DFT results

According to GGA-PBE, Au7Ag3Sn2Bi3 (P3m1) (at 6 GPa) has a ΔV/V_0 of -6.710 %. According to r²SCAN, Ga5AlN6 (gallium aluminum nitride) (P31m) has a mean atomic volume of 11 Å^3/atom.